single F atom on free-standing 1L h-BN with a 21.8° 5–7 tilt grain boundary and N–N bonds (the relaxed defect's two sides differ, and one is called the upper, where it lands from above) was studied in RPBE-D3(0) on r2SCAN+rVV10 geometries, where its net spin moment equals 1 μB.
N_O with added H near the a-SiO2/a-InGaZnO4 interface (3.0 Å into the amorphous InGaZnO4 from interface 1) was studied in HSE06 (remark: one site in one model; the passivant doesn't stay bonded at the defect), where its net spin moment (charge state 0) equals 0.00 μB.